{"compound": "Hf4AlC2Se", "space_group": "P-6m2", "method": "PET-MAD-S 1.6 (machine-learned potential)", "Hill-averaged shear modulus G_H [GPa]": 113.4, "Young's modulus E in the Hill approximation [GPa]": 267.8, "elastic constant C11 [GPa]": 276.2, "elastic constant C12 [GPa]": 58.10, "elastic constant C13 [GPa]": 76.72, "elastic constant C33 [GPa]": 284.4}